r2SCAN meta-GGA predicts that Y2MnCo3Ge4 [P-4m2] has a formation energy of -0.51 eV/atom.
r2SCAN meta-GGA gives trigonal Ag₄GaAl₇ [P3̄m1] a formation energy of 0.00 eV/atom.
r2SCAN+U predicts that triclinic La₄CuZnRh₂O₁₂ [P1̄] has a formation energy of -2.49 eV/atom.
r2SCAN meta-GGA gives tetragonal La₂Pt₄ZnGe₃ [P4̄m2] a formation energy of -1.02 eV/atom.